Simulation summary

Calculations on an ordered alloy formed by replacing 1 out of every 16 Mo atoms with Ru in Mo (Im$\bar{3}$m) (neutral Mo$_{15}$Ru supercell, space group Pm-3m, uniaxial tension along [100], transverse stresses relaxed) with DFT (r2SCAN) yield a relative change in volume ΔV/V$_{0}$ under 12.5% tensile strain of 4.8 %, a relative change in volume ΔV/V$_{0}$ under 13.8% tensile strain of 4.9 % and a relative change in volume ΔV/V$_{0}$ under 15% tensile strain of 4.8 %.
Calculations on WC (P$\bar{6}$m2) (WC-type structure, under hydrostatic tension) with DFT (r2SCAN) yield a dilatation (V − V$_{0}$)/V$_{0}$ at mean linear strain ε$_{m}$ = 0.8% of 2.4 %, a dilatation (V − V$_{0}$)/V$_{0}$ at mean linear strain ε$_{m}$ = 2% of 6.1 %, a dilatation (V − V$_{0}$)/V$_{0}$ at mean linear strain ε$_{m}$ = 4% of 12.5 %, a dilatation (V − V$_{0}$)/V$_{0}$ at mean linear strain ε$_{m}$ = 6% of 19.1 %, a dilatation (V − V$_{0}$)/V$_{0}$ at mean linear strain ε$_{m}$ = 8% of 26.0 % and a dilatation (V − V$_{0}$)/V$_{0}$ at mean linear strain ε$_{m}$ = 10% of 33.1 %.
With DFT (r2SCAN), we obtain for ZnS (F-43m) (in tension along [100], other stresses relaxed) a relative change in volume ΔV/V$_{0}$ under 1% tensile strain of 0.2 %, a relative change in volume ΔV/V$_{0}$ under 2.5% tensile strain of 0.6 %, a relative change in volume ΔV/V$_{0}$ under 5% tensile strain of 1.3 %, a relative change in volume ΔV/V$_{0}$ under 7.5% tensile strain of 2.0 %, a relative change in volume ΔV/V$_{0}$ under 10% tensile strain of 2.8 % and a relative change in volume ΔV/V$_{0}$ under 12.5% tensile strain of 3.7 %.
Calculations on NiAl (Pm$\bar{3}$m) (sheared along [1$\bar{1}$0] on (110), cell otherwise free to relax) with DFT (r2SCAN) yield a relative volume change at 42% shear strain of 2.5 % and a relative volume change at 45.5% shear strain of 3.1 %.
With DFT (r2SCAN), we obtain for Si (P6$_{3}$/mmc) (hexagonal-diamond structure, in tension along [10-10], other stresses relaxed) a relative change in volume ΔV/V$_{0}$ under 15% tensile strain of 9.9 %, a relative change in volume ΔV/V$_{0}$ under 17.5% tensile strain of 11.3 %, a relative change in volume ΔV/V$_{0}$ under 20% tensile strain of 12.3 %, a relative change in volume ΔV/V$_{0}$ under 22.5% tensile strain of 12.6 %, a relative change in volume ΔV/V$_{0}$ under 25% tensile strain of 13.1 % and a relative change in volume ΔV/V$_{0}$ under 27.5% tensile strain of 13.1 %.
Calculations on Ni$_{3}$Sn$_{4}$ (C2/m) (Ni3Sn4-type structure, axes b < c < a, β = 105°, in shear on (010) along [001], other stresses relaxed) with DFT (r2SCAN) yield a relative volume change at 1.4% shear strain of 0.0 %, a relative volume change at 3.5% shear strain of 0.1 %, a relative volume change at 7% shear strain of 0.2 %, a relative volume change at 10.5% shear strain of 0.5 %, a relative volume change at 14% shear strain of 1.0 % and a relative volume change at 17.5% shear strain of 1.6 %.
Calculations on Ti$_{5}$Si$_{3}$ (P6$_{3}$/mcm) (Mn$_{5}$Si$_{3}$-type crystal, [2$\bar{1}$$\bar{1}$0] shear loading on (01$\bar{1}$0), cell otherwise free to relax) with DFT (r2SCAN) (remark: run without spin, though a magnetic state lies lower at the highest stress) yield a relative volume change at 1.4% shear strain of 0.0 %, a relative volume change at 3.5% shear strain of 0.1 %, a relative volume change at 7% shear strain of 0.2 %, a relative volume change at 10.5% shear strain of 0.5 %, a relative volume change at 14% shear strain of 0.8 % and a relative volume change at 17.5% shear strain of 1.3 %.
With DFT (r2SCAN), we obtain for Re (P6$_{3}$/mmc) (sheared along [1$\bar{1}$00] on (0001), cell otherwise free to relax) (remark: in r2SCAN the structure is unstable, or nearly so, even before it's strained) a relative volume change at 1.4% shear strain of 0.0 %, a relative volume change at 3.5% shear strain of 0.1 %, a relative volume change at 5.2% shear strain of 0.2 %, a relative volume change at 6.1% shear strain of 0.3 %, a relative volume change at 7% shear strain of 0.4 % and a relative volume change at 7.9% shear strain of 0.5 %.
Calculations on ZrN (Fm$\bar{3}$m) (uniaxial strain ⊥ (111), zero transverse strain) with DFT (r2SCAN) (remark: past the first instability in r2SCAN) yield a relative change in volume ΔV/V$_{0}$ under 36% tensile strain of 36.0 %, a relative change in volume ΔV/V$_{0}$ under 39% tensile strain of 39.0 %, a relative change in volume ΔV/V$_{0}$ under 42% tensile strain of 42.0 %, a relative change in volume ΔV/V$_{0}$ under 45% tensile strain of 45.0 %, a relative change in volume ΔV/V$_{0}$ under 48% tensile strain of 48.0 % and a relative change in volume ΔV/V$_{0}$ under 51% tensile strain of 51.0 %.
Calculations on an ordered alloy with Sb on 1 of 8 P sites in InP (F-43m) (neutral In8P7Sb cell of symmetry F-43m, in shear on (111) along [11-2], other stresses relaxed) with DFT (r2SCAN) yield a relative volume change at 1.4% shear strain of 0.0 %, a relative volume change at 3.5% shear strain of 0.0 %, a relative volume change at 7% shear strain of -0.1 %, a relative volume change at 10.5% shear strain of -0.3 %, a relative volume change at 14% shear strain of -0.6 % and a relative volume change at 17.5% shear strain of -1.0 %.
With DFT (r2SCAN), we obtain for PtSi (Pnma) (MnP-type, b < a < c, (010)[100] shear, all other stress components relaxed) (remark: in r2SCAN the structure is unstable, or nearly so, even before it's strained; the structure may change to another form before the highest stress) a relative volume change at 30.6% shear strain of 5.2 %, a relative volume change at 31.5% shear strain of 5.6 %, a relative volume change at 35% shear strain of 6.6 %, a relative volume change at 38.5% shear strain of 7.2 % and a relative volume change at 42% shear strain of 7.2 %.
Calculations on TiAl (P4/mmm) (CuAu-type (L1₀), relaxed shear in the (111)[1$\bar{1}$0] slip system) with DFT (r2SCAN) (remark: run without spin, though a magnetic state lies lower at the highest stress) yield a relative volume change at 1.4% shear strain of 0.0 %, a relative volume change at 3.5% shear strain of 0.0 %, a relative volume change at 7% shear strain of 0.0 %, a relative volume change at 10.5% shear strain of 0.1 %, a relative volume change at 14% shear strain of 0.2 % and a relative volume change at 17.5% shear strain of 0.4 %.